Simulation summary

PdCuAuGa [Pmmm] by DFT-r2SCAN -> interband ε2 (0.5 eV) 30, interband ε2 (0.75 eV) 31, interband ε2 (1 eV) 27, interband ε2 (1.25 eV) 16, interband ε2 (1.5 eV) 12, interband ε2 (2 eV) 14
NaCl-type PuSb by r²SCAN+rVV10 -> interband ε2 (3 eV) 9.0, interband ε2 (5 eV) 10
Mg2Pd3Au2 [C2/m] by DFT-r2SCAN -> interband ε2 (0.5 eV) 75, interband ε2 (0.75 eV) 32, interband ε2 (1 eV) 20, interband ε2 (1.25 eV) 15, interband ε2 (1.5 eV) 13, interband ε2 (2 eV) 12
VMnGa2 [P4/mmm] by DFT-r2SCAN -> interband ε2 (0.5 eV) 58, interband ε2 (0.75 eV) 53, interband ε2 (1 eV) 30, interband ε2 (1.25 eV) 18, interband ε2 (1.5 eV) 16, interband ε2 (2 eV) 15
ThCr2Si2-type YIr2Si2 by DFT-r2SCAN -> interband ε2 (0.5 eV) 20, interband ε2 (0.75 eV) 23, interband ε2 (1 eV) 24, interband ε2 (1.25 eV) 26, interband ε2 (1.5 eV) 17, interband ε2 (2 eV) 15
IrPt2Sb6 [P-31m] by DFT-r2SCAN -> interband ε2 (0.5 eV) 25, interband ε2 (0.75 eV) 19, interband ε2 (1 eV) 10, interband ε2 (1.25 eV) 15, interband ε2 (1.5 eV) 19, interband ε2 (2 eV) 32
Ti2Co3Pt3 [Pmmm] by DFT-r2SCAN -> interband ε2 (3 eV) 26, interband ε2 (5 eV) 7.6
TiTaAl6 [P4/mmm] by DFT-r2SCAN -> interband ε2 (0.5 eV) 35, interband ε2 (0.75 eV) 21, interband ε2 (1 eV) 17, interband ε2 (1.25 eV) 15, interband ε2 (1.5 eV) 21, interband ε2 (2 eV) 24
SrZrRh [P4/nmm] by DFT-r2SCAN -> interband ε2 (0.5 eV) 11, interband ε2 (0.75 eV) 14, interband ε2 (1 eV) 24, interband ε2 (1.25 eV) 23, interband ε2 (1.5 eV) 19, interband ε2 (2 eV) 12
AgAu7In2Sb2 [C2/m] by DFT-r2SCAN -> interband ε2 (3 eV) 6.8, interband ε2 (5 eV) 4.2
Ti3Ru4Ga [R-3m] by DFT-r2SCAN -> interband ε2 (3 eV) 30, interband ε2 (5 eV) 14
Nb6VGa [Pm-3] by DFT-r2SCAN -> interband ε2 (0.5 eV) 142, interband ε2 (0.75 eV) 95, interband ε2 (1 eV) 66, interband ε2 (1.25 eV) 51, interband ε2 (1.5 eV) 44, interband ε2 (2 eV) 27